Calculated properties

r2SCAN+rVV10 gives CO2 adsorbed on Si(111), with one CH3 on each top Si atom (coverage 0.87 per nm², intact) (remark: at best metastable, as a reacted form is lower in r2SCAN+rVV10) a surface distortion energy of 0.00 eV, an adsorbate preparation energy of 0.00 eV, an E_int between the deformed adsorbate and surface of -0.16 eV, a nonlocal correlation contribution to the adsorption energy (dispersion) of -0.10 eV, a ΔZPVE upon adsorption of 0.01 eV and a highest adsorbate harmonic frequency of 2406 1/cm.
r2SCAN+rVV10 gives CH2F2 on fluorinated α-Al2O3(0001) with 15.3 bridging F/nm² (intact molecule, surface coverage 0.73 nm^-2) a surface distortion energy of 0.00 eV, an adsorbate preparation energy of 0.00 eV, an E_int between the deformed adsorbate and surface of -0.21 eV, a nonlocal correlation contribution to the adsorption energy (dispersion) of -0.13 eV, a ΔZPVE upon adsorption of 0.02 eV and a highest adsorbate harmonic frequency of 3113 1/cm.
r2SCAN+rVV10 predicts that SnMe(NMe2)3 adsorbed on α-cristobalite SiO2(101) with 4.9 single silanols per nm² (coverage 0.61 per nm², intact) has a surface distortion energy of 0.46 eV, an adsorbate preparation energy of 0.24 eV, an E_int between the deformed adsorbate and surface of -2.13 eV and a nonlocal correlation contribution to the adsorption energy (dispersion) of -0.52 eV.
r2SCAN+rVV10 gives CF3COOH adsorbed on hydroxylated m-HfO2(-111), 2.3 terminal + 2.3 bridging OH nm⁻² (intact molecule, surface coverage 0.76 nm^-2) (remark: at best metastable, as a reacted form is lower in r2SCAN+rVV10; a bond of the surface opens) a surface distortion energy of 1.48 eV, an adsorbate preparation energy of 2.08 eV, an E_int between the deformed adsorbate and surface of -5.48 eV and a nonlocal correlation contribution to the adsorption energy (dispersion) of -0.44 eV.